{"compound": "face-centered cubic Au", "method": "DFT-PBE", "crystal density [g/cc]": 18.21, "decomposition energy ΔE_d (compound minus competing phases) [meV/atom]": -1, "cohesive energy [eV per atom]": 3.05, "N(E_F) [per eV per atom]": 0.29, "observed": "density = 19.32 g/cm³ (fcc, 273 K), cohesive energy = 87.3 kcal/mol (fcc, heat of sublimation)"}
{"compound": "LaRuIn", "space_group": "P-62m", "method": "DFT-r2SCAN", "calculated electronic band gap [eV]": 0.00}
{"compound": "LuTaO4", "space_group": "I41/a", "system": "(001) surface, against: SiC", "method": "DFT-r2SCAN", "ionization energy (IE) calculated with a semilocal XC functional [eV]": 7.97, "electron affinity (semilocal DFT) [eV]": 3.09}
{"compound": "calcium lead mercury chloride CaPbHg₃Cl₁₂", "space_group": "C2, No. 5", "method": "HSE06+D3", "crystal density [g/cc]": 4.45, "decomposition energy ΔE_d (compound minus competing phases) [meV/atom]": 55}